Relaxed structures from a DFT study of an O vacancy near the interface of SiO2 on relaxed Si0.25Ge0.75(001)

They can include metastable forms and reference structures, such as a clean host or a free molecule. Learned potentials proposed many of the starting structures, and made any amorphous part.

A periodic cell (Ge70H4O71Si66), relaxed in r2SCAN:
211
Lattice="11.2212 0 0 0 11.2212 0 0.0683 0.5976 30.4881" pbc="T T T"
O 10.678 5.498 0.158
O 11.203 0.279 0.306
O 3.607 11.149 0.441
Ge 6.702 1.186 0.493
Ge 1.692 7.451 0.499
O 5.387 9.307 0.464
Si 4.811 4.827 0.725
Si 6.683 6.393 0.733
Si 0.988 1.492 0.776
Si 10.104 10.375 0.793
Si 9.647 4.48 0.891
Si 5.894 8.382 1.725
Si 2.781 0.405 1.811
Ge 5.69 2.942 1.931
Ge 2.927 5.83 1.876
Ge 8.375 0.195 2.018
Ge 0.103 8.656 1.959
Ge 11.052 3.011 2.101
Ge 8.328 5.757 2.312
Ge 4.193 1.614 3.331
Ge 1.462 4.405 3.313
Ge 4.314 7.276 3.294
Ge 7.071 9.831 3.315
Ge 1.589 10.048 3.304
Ge 9.874 7.275 3.418
Ge 9.726 1.587 3.529
Ge 7.033 4.202 3.587
Ge 5.606 0.091 4.686
Si 2.84 3.016 4.749
Si 2.921 8.637 4.738
Ge 0.053 0.138 4.757
Ge 0.044 5.785 4.769
Ge 5.586 5.752 4.792
Si 8.493 8.618 4.823
Si 8.453 2.946 4.987
Ge 1.453 1.604 6.133
Ge 1.485 7.228 6.116
Ge 7.077 7.175 6.144
Ge 7.011 1.494 6.19
Si 4.188 4.37 6.17
Si 9.875 4.386 6.202
Si 4.244 9.979 6.152
Si 9.87 9.981 6.175
Ge 2.862 0.163 7.543
Ge 5.645 8.598 7.539
Ge 0.043 2.989 7.57
Ge 5.6 2.964 7.551
Ge 2.834 5.779 7.56
Ge 8.473 5.769 7.577
Ge 0.042 8.594 7.56
Ge 8.476 11.349 7.582
Ge 4.219 1.581 9.012
Ge 9.856 1.579 8.994
Ge 7.063 4.337 8.982
Ge 1.453 4.366 9.004
Ge 4.237 7.199 8.976
Ge 9.845 7.198 9.006
Ge 1.468 9.976 8.997
Ge 7.065 9.955 8.999
Si 2.857 2.997 10.399
Si 8.481 2.973 10.382
Ge 11.228 5.741 10.404
Ge 5.624 5.755 10.377
Si 2.87 8.587 10.391
Si 8.446 8.589 10.393
Ge 0.039 11.376 10.415
Ge 5.65 11.378 10.405
Si 9.82 9.961 11.74
Ge 1.478 1.611 11.8
Ge 7.097 1.599 11.789
Si 9.832 4.331 11.779
Si 4.225 4.368 11.767
Ge 1.462 7.158 11.758
Ge 7.042 7.183 11.772
Si 4.252 9.962 11.758
Ge 8.438 5.729 13.147
Ge 11.191 8.544 13.09
Ge 0.03 3.008 13.215
Ge 5.669 3.053 13.159
Ge 2.836 5.716 13.201
Ge 5.601 8.575 13.193
Ge 2.92 11.383 13.155
Ge 8.497 11.363 13.184
Ge 1.401 9.955 14.422
Ge 4.359 1.601 14.58
Ge 9.855 1.597 14.633
Ge 9.845 7.095 14.564
Ge 4.149 7.185 14.633
Ge 7.101 9.921 14.587
Ge 1.456 4.343 14.725
Ge 7.014 4.459 14.677
Si 2.674 8.592 15.921
Si 2.891 2.864 16.033
Si 8.441 3.016 15.98
Si 8.522 8.534 15.951
Ge 0.095 11.344 15.957
Ge 5.782 11.37 16.013
Ge 11.254 5.821 16.14
Ge 5.58 5.919 16.131
Ge 3.789 10.365 17.028
Si 2.056 0.852 17.125
Si 10.323 9.523 17.138
Si 0.847 7.839 17.274
Si 7.249 1.559 17.361
Si 4.279 4.289 17.351
Si 7.063 7.388 17.437
Ge 9.915 4.2 17.479
H 10.933 3.152 17.954
O 8.462 0.944 18.322
O 7.74 6.259 18.383
Si 5.555 2.668 18.531
O 3.314 5.091 18.457
O 6.496 8.536 18.481
H 3.983 10.005 18.497
O 9.92 9.974 18.676
O 1.882 0.791 18.786
O 1.042 7.699 18.923
O 4.392 1.586 18.965
Si 8.887 5.49 19.218
Si 9.025 11.105 19.415
O 0.901 5.193 19.593
Si 2.955 1.579 19.713
Si 2.401 4.624 19.714
O 9.955 6.6 19.749
O 2.317 3.043 19.809
O 6.189 3.22 19.915
Si 0.336 6.669 19.957
Si 6.659 9.175 19.966
O 7.702 10.4 20.029
O 8.16 4.828 20.516
O 5.214 9.717 20.495
O 9.944 0.6 20.559
Si 6.691 4.314 20.972
O 5.599 5.508 21.001
O 7.17 8.055 21.037
O 3.001 5.135 21.112
O 3.203 1.015 21.19
O 3.94 7.547 21.229
O 0.678 7.039 21.483
Si 4.219 6.017 21.658
Si 4.404 9.014 21.722
Si 10.554 11.462 22.034
O 3.102 9.842 22.176
O 0.95 11.517 22.198
O 10.134 9.927 22.277
O 6.776 3.564 22.383
Si 2.552 11.361 22.372
Si 6.94 8.054 22.647
O 5.506 8.795 22.92
O 9.884 1.207 23.139
Si 0.456 6.756 23.055
O 6.935 6.53 23.175
O 4.211 5.863 23.265
O 11.012 5.308 23.366
O 8.112 8.8 23.434
O 10.606 7.782 23.65
Si 9.691 9.087 23.576
O 3.093 0.624 23.817
O 1.865 6.915 23.825
Si 6.511 3.109 23.901
O 5.182 2.21 24.048
O 7.731 2.174 24.343
Si 9.311 1.898 24.489
Si 3.201 6.279 24.461
O 10.055 3.303 24.68
Si 10.164 4.897 24.688
Si 7.148 5.915 24.661
O 6.404 4.476 24.785
O 8.731 5.642 24.813
Si 4.085 1.354 24.868
O 9.916 9.866 24.951
O 2.862 4.961 25.314
O 3.926 7.371 25.405
O 3.193 2.387 25.72
O 6.54 7.003 25.72
O 9.511 0.991 25.82
Si 8.866 10.68 25.935
O 4.776 11.547 25.93
O 10.998 5.312 26.005
Si 3.225 3.838 26.4
Si 5.169 7.573 26.423
O 5.156 9.13 26.887
O 4.642 4.117 27.12
Si 4.5 10.581 27.208
O 9.162 9.997 27.388
O 2.861 10.512 27.353
O 2.133 3.842 27.567
Si 10.727 5.195 27.582
O 1.123 1.392 27.743
O 4.966 6.671 27.754
O 9.218 5.689 27.932
O 10.89 3.66 28.131
Si 5.234 5.139 28.213
Si 1.645 11.151 28.211
Si 1.091 2.91 28.342
O 6.809 4.779 28.317
O 0.588 6.181 28.286
O 0.416 10.133 28.259
Si 10.114 9.677 28.624
O 5.033 11.161 28.648
Si 8.067 5.479 29.043
O 10.253 8.131 29.05
Si 0.184 7.1 29.562
H 7.454 2.344 29.74
O 4.535 4.962 29.662
O 7.508 6.862 29.727
O 1.531 2.843 29.893
O 9.497 10.465 29.889
O 8.683 4.519 30.216
Si 5.127 11.348 30.282
H 2.72 9.105 30.422

A periodic cell (Ge70H4O71Si66, charge +1, net moment 1 μB), relaxed in r2SCAN:
211
Lattice="11.2212 0 0 0 11.2212 0 0.0683 0.5976 30.4881" pbc="T T T"
O 10.631 5.494 0.14
O 11.104 0.309 0.337
Ge 6.597 1.144 0.446
O 5.332 9.275 0.415
Ge 1.671 7.425 0.487
O 3.507 11.078 0.484
Si 4.777 4.805 0.699
Si 6.664 6.372 0.708
Si 0.934 1.477 0.795
Si 10.035 10.364 0.758
Si 9.618 4.465 0.877
Si 5.845 8.366 1.684
Si 2.708 0.367 1.843
Ge 5.636 2.914 1.911
Ge 2.887 5.799 1.864
Ge 0.06 8.641 1.928
Ge 8.292 0.175 1.979
Ge 11.014 3.012 2.112
Ge 8.293 5.737 2.303
Ge 4.142 1.6 3.323
Ge 1.429 4.393 3.311
Ge 4.272 7.255 3.266
Ge 7.018 9.812 3.29
Ge 1.526 10.013 3.307
Ge 9.837 7.263 3.393
Ge 9.664 1.567 3.489
Ge 6.991 4.177 3.559
Ge 11.222 0.126 4.747
Si 2.885 8.612 4.733
Ge 5.565 11.299 4.679
Si 2.805 3.004 4.755
Ge 5.551 5.745 4.776
Ge 11.23 5.779 4.764
Si 8.449 8.606 4.806
Si 8.41 2.928 4.976
Ge 1.413 1.587 6.119
Ge 1.455 7.212 6.109
Ge 7.046 7.159 6.128
Si 4.208 9.962 6.137
Ge 6.976 1.477 6.177
Si 4.162 4.359 6.157
Si 9.842 4.369 6.18
Si 9.83 9.966 6.158
Ge 2.83 0.15 7.541
Ge 5.617 8.587 7.537
Ge 5.573 2.957 7.553
Ge 11.236 2.979 7.568
Ge 2.812 5.769 7.563
Ge 8.446 5.757 7.573
Ge 11.235 8.587 7.558
Ge 8.447 11.336 7.582
Ge 4.194 1.569 9.002
Ge 9.83 1.568 8.985
Ge 7.041 4.326 8.976
Ge 1.432 4.354 8.995
Ge 4.213 7.19 8.971
Ge 9.824 7.185 8.996
Ge 7.039 9.945 8.992
Ge 1.444 9.965 8.991
Si 2.84 2.99 10.401
Si 8.464 2.964 10.387
Ge 11.216 5.738 10.408
Ge 5.608 5.751 10.383
Si 2.849 8.581 10.398
Si 8.429 8.582 10.393
Ge 5.632 11.373 10.41
Ge 11.241 11.372 10.417
Si 9.805 9.954 11.737
Ge 1.464 1.604 11.795
Ge 7.082 1.593 11.792
Si 9.823 4.325 11.774
Si 4.213 4.361 11.765
Ge 1.45 7.152 11.764
Ge 7.029 7.181 11.768
Si 4.239 9.954 11.757
Ge 8.433 5.729 13.142
Ge 11.179 8.544 13.103
Ge 11.248 3.005 13.219
Ge 5.662 3.055 13.17
Ge 2.836 5.714 13.212
Ge 5.593 8.572 13.202
Ge 2.913 11.383 13.156
Ge 8.487 11.356 13.192
Ge 1.401 9.956 14.422
Ge 4.353 1.597 14.581
Ge 9.854 1.591 14.631
Ge 9.831 7.089 14.567
Ge 4.154 7.181 14.645
Ge 7.094 9.916 14.598
Ge 1.459 4.338 14.726
Ge 7.014 4.473 14.677
Si 2.68 8.597 15.92
Si 2.903 2.869 16.039
Si 8.447 3.028 15.965
Si 8.514 8.528 15.966
Ge 0.101 11.347 15.961
Ge 5.776 11.374 16.021
Ge 11.254 5.816 16.133
Ge 5.601 5.933 16.154
Ge 3.786 10.367 17.047
Si 2.061 0.867 17.133
Si 10.33 9.514 17.125
Si 7.265 1.569 17.346
Si 0.854 7.833 17.256
Si 4.314 4.284 17.357
Ge 9.935 4.184 17.47
Si 7.086 7.393 17.499
H 10.961 3.133 17.918
O 8.519 0.943 18.239
O 7.768 6.23 18.399
O 3.365 5.11 18.451
H 3.99 9.993 18.512
Si 5.583 2.658 18.557
O 6.558 8.519 18.582
O 9.919 9.949 18.662
O 1.884 0.843 18.79
O 1.058 7.691 18.898
O 4.42 1.562 18.953
Si 8.922 5.458 19.224
Si 9.06 11.13 19.366
O 0.959 5.184 19.585
Si 2.99 1.589 19.717
Si 2.473 4.654 19.727
O 9.993 6.564 19.752
O 2.42 3.073 19.85
Si 0.375 6.654 19.941
O 6.182 3.201 19.959
Si 6.719 9.232 20.038
O 7.719 10.494 20.009
O 10.015 0.646 20.463
O 8.211 4.769 20.513
O 5.265 9.756 20.554
Si 6.755 4.261 21.019
O 3.075 5.211 21.101
O 5.693 5.475 21.117
O 3.22 0.992 21.18
O 7.29 8.204 21.171
O 4.096 7.57 21.346
O 0.747 7.04 21.453
Si 4.307 6.021 21.729
Si 4.483 9.066 21.807
Si 10.569 11.472 21.947
O 10.097 9.937 22.137
O 3.139 9.85 22.225
O 0.957 11.498 22.195
O 6.912 3.485 22.415
Si 2.564 11.365 22.377
Si 7.026 8.207 22.78
O 9.849 1.203 23.034
Si 0.496 6.775 23.02
O 5.585 8.947 23.02
O 4.222 5.819 23.328
O 6.976 6.666 23.256
O 11.074 5.332 23.369
O 10.576 7.772 23.532
Si 9.793 9.154 23.511
O 8.191 8.957 23.617
O 3.086 0.68 23.81
O 1.886 6.976 23.816
Si 6.584 3.08 23.942
O 5.198 2.265 24.073
Si 9.333 1.895 24.401
O 7.727 2.051 24.437
O 9.943 3.365 24.491
Si 3.185 6.288 24.484
Si 10.173 4.931 24.658
Si 7.198 5.967 24.703
O 10.408 9.978 24.737
O 6.533 4.483 24.774
O 8.794 5.761 24.845
Si 4.082 1.405 24.864
O 2.769 4.997 25.343
O 3.922 7.365 25.429
O 9.811 1.063 25.704
O 3.167 2.432 25.702
O 6.537 6.999 25.789
O 4.753 11.587 25.927
O 11.013 5.193 26.01
Si 10.485 10.856 26.074
Si 3.199 3.872 26.404
Si 5.154 7.589 26.453
O 5.101 9.157 26.873
O 4.645 4.184 27.054
O 2.72 10.476 27.108
Si 4.352 10.58 27.144
O 9.612 10.083 27.239
Si 1.224 11.051 27.38
O 2.177 3.848 27.633
Si 10.737 5.117 27.587
O 1.247 1.394 27.79
O 4.952 6.71 27.803
O 9.23 5.626 27.934
O 10.92 3.598 28.161
Si 5.22 5.159 28.197
O 6.791 4.779 28.303
O 0.591 6.123 28.28
Si 1.145 2.881 28.381
O 0.611 10.185 28.639
O 4.792 11.135 28.629
Si 10.272 9.688 28.663
Si 8.06 5.451 29.03
O 10.296 8.116 28.988
Si 0.185 7.058 29.538
O 4.514 4.933 29.64
H 7.357 2.323 29.707
O 7.517 6.842 29.719
O 9.45 10.423 29.849
O 1.539 2.832 29.946
O 8.651 4.486 30.218
Si 4.991 11.305 30.247
H 2.742 9.045 30.451

A periodic cell (Ge70H4O71Si66), relaxed in HSE06:
211
Lattice="11.2212 0 0 0 11.2212 0 0.0683 0.5976 30.4881" pbc="T T T"
O 10.591 5.509 0.146
O 11.095 0.301 0.346
O 5.324 9.271 0.426
Ge 6.594 1.143 0.457
Ge 1.658 7.418 0.513
O 3.507 11.074 0.493
Si 4.771 4.814 0.725
Si 6.65 6.373 0.737
Si 0.926 1.468 0.797
Si 10.031 10.358 0.775
Si 9.599 4.472 0.903
Si 5.835 8.365 1.698
Si 2.698 0.368 1.846
Ge 5.63 2.913 1.917
Ge 2.881 5.8 1.885
Ge 0.052 8.642 1.944
Ge 8.287 0.17 1.985
Ge 11.014 3.013 2.109
Ge 8.28 5.741 2.328
Ge 4.132 1.599 3.332
Ge 1.424 4.389 3.329
Ge 4.269 7.258 3.283
Ge 7.009 9.81 3.303
Ge 1.525 10.016 3.321
Ge 9.831 7.268 3.416
Ge 9.662 1.566 3.497
Ge 6.979 4.17 3.577
Ge 11.214 0.127 4.745
Si 2.882 8.617 4.737
Ge 5.556 11.298 4.676
Si 2.798 3.003 4.759
Ge 5.545 5.737 4.78
Ge 11.224 5.777 4.768
Si 8.444 8.609 4.813
Si 8.41 2.925 4.976
Ge 1.405 1.587 6.127
Ge 1.448 7.214 6.117
Ge 7.039 7.159 6.134
Si 4.202 9.966 6.146
Ge 6.969 1.477 6.18
Si 4.151 4.36 6.167
Si 9.835 4.37 6.188
Si 9.823 9.971 6.167
Ge 2.824 0.153 7.536
Ge 5.569 2.957 7.542
Ge 5.611 8.589 7.529
Ge 11.229 2.982 7.562
Ge 2.802 5.771 7.557
Ge 8.442 5.758 7.566
Ge 11.228 8.59 7.551
Ge 8.44 11.342 7.574
Ge 4.188 1.574 9.002
Ge 9.824 1.572 8.985
Ge 7.036 4.328 8.975
Ge 1.424 4.356 8.997
Ge 4.206 7.193 8.97
Ge 9.817 7.189 8.996
Ge 7.035 9.947 8.99
Ge 1.437 9.967 8.992
Si 2.835 2.995 10.39
Si 8.46 2.97 10.375
Ge 11.209 5.741 10.396
Ge 5.601 5.753 10.366
Si 2.845 8.585 10.386
Si 8.424 8.586 10.382
Ge 5.627 11.376 10.394
Ge 11.235 11.374 10.405
Si 4.233 9.959 11.747
Si 9.799 9.957 11.728
Ge 1.459 1.608 11.787
Ge 7.078 1.597 11.781
Si 9.816 4.329 11.765
Si 4.207 4.367 11.755
Ge 1.444 7.158 11.756
Ge 7.022 7.184 11.76
Ge 5.657 3.06 13.148
Ge 8.428 5.733 13.126
Ge 11.174 8.55 13.086
Ge 2.909 11.385 13.14
Ge 11.242 3.011 13.201
Ge 2.833 5.721 13.194
Ge 5.587 8.578 13.187
Ge 8.482 11.36 13.173
Ge 1.397 9.96 14.412
Ge 4.35 1.602 14.563
Ge 9.847 1.596 14.613
Ge 9.824 7.098 14.554
Ge 4.147 7.19 14.637
Ge 7.089 9.921 14.585
Ge 1.452 4.348 14.707
Ge 7.009 4.475 14.661
Si 8.44 3.029 15.949
Si 2.669 8.604 15.913
Ge 0.1 11.36 15.939
Si 2.898 2.877 16.011
Si 8.512 8.537 15.954
Ge 5.772 11.383 16.003
Ge 11.248 5.825 16.112
Ge 5.602 5.938 16.136
Ge 3.778 10.381 17.029
Si 2.059 0.885 17.11
Si 10.33 9.528 17.103
Si 0.841 7.838 17.244
Si 7.257 1.577 17.332
Si 4.309 4.284 17.326
Ge 9.938 4.183 17.444
Si 7.093 7.39 17.485
H 10.963 3.132 17.9
O 8.497 0.961 18.252
O 3.365 5.099 18.432
O 7.784 6.231 18.379
Si 5.572 2.667 18.527
H 3.98 10.009 18.498
O 6.568 8.505 18.585
O 9.922 9.976 18.639
O 1.878 0.879 18.768
O 4.414 1.57 18.928
O 1.032 7.685 18.89
Si 8.923 5.441 19.205
Si 9.06 11.139 19.355
O 0.969 5.178 19.574
Si 2.992 1.599 19.697
Si 2.485 4.66 19.713
O 9.991 6.533 19.763
O 2.441 3.085 19.876
O 6.146 3.222 19.935
Si 0.37 6.639 19.932
Si 6.73 9.227 20.03
O 7.732 10.484 20.003
O 10.014 0.647 20.462
O 8.197 4.749 20.485
O 5.277 9.755 20.542
Si 6.746 4.251 21.001
O 3.087 5.244 21.074
O 5.7 5.472 21.146
O 3.226 0.987 21.154
O 7.296 8.215 21.177
O 0.741 7.015 21.448
O 4.123 7.582 21.368
Si 4.311 6.029 21.733
Si 4.503 9.083 21.804
Si 10.584 11.488 21.94
O 3.16 9.865 22.223
O 10.112 9.961 22.155
O 0.972 11.507 22.181
O 6.91 3.455 22.384
Si 2.578 11.378 22.362
Si 7.034 8.231 22.781
O 9.884 1.233 23.026
Si 0.486 6.772 23.017
O 5.604 8.987 23.016
O 4.194 5.815 23.328
O 6.972 6.697 23.267
O 11.063 5.337 23.387
O 10.57 7.776 23.509
Si 9.802 9.164 23.515
O 8.2 8.977 23.614
O 3.095 0.7 23.794
O 1.871 6.976 23.82
Si 6.596 3.072 23.917
O 5.225 2.24 24.067
Si 9.353 1.903 24.398
O 7.75 2.061 24.415
O 9.96 3.369 24.519
Si 3.17 6.293 24.487
O 6.531 4.482 24.734
Si 10.166 4.939 24.677
Si 7.188 5.969 24.698
O 8.78 5.755 24.843
O 10.419 9.956 24.756
Si 4.092 1.407 24.86
O 2.763 5.01 25.358
O 3.915 7.37 25.423
O 9.813 1.049 25.689
O 3.194 2.456 25.682
O 6.519 6.987 25.789
O 4.736 11.587 25.932
O 10.988 5.218 26.031
Si 10.485 10.849 26.083
Si 3.201 3.881 26.412
Si 5.142 7.59 26.453
O 5.093 9.159 26.863
O 4.636 4.202 27.073
O 2.715 10.471 27.108
O 9.609 10.094 27.25
Si 4.344 10.579 27.154
Si 1.221 11.046 27.383
O 2.171 3.834 27.628
Si 10.72 5.114 27.609
O 1.243 1.394 27.76
O 4.942 6.719 27.802
O 9.215 5.613 27.96
O 10.915 3.586 28.146
Si 5.211 5.174 28.22
O 6.778 4.789 28.323
O 0.579 6.105 28.307
Si 1.136 2.87 28.375
O 0.608 10.191 28.639
O 4.786 11.124 28.636
Si 10.273 9.691 28.672
O 10.308 8.117 28.967
Si 8.047 5.45 29.062
Si 0.174 7.056 29.556
H 7.347 2.309 29.705
O 4.504 4.962 29.656
O 7.503 6.838 29.745
O 1.524 2.807 29.933
O 9.455 10.412 29.86
O 8.635 4.483 30.241
Si 4.987 11.301 30.261
H 2.723 9.031 30.449
